Hf5CN4 in C2/m, (100) surface, 9.2 Å film by PBEsol => density of electronic states g(E) within roughly 0.2 eV on either side of the Fermi level 0.283 states/eV per atom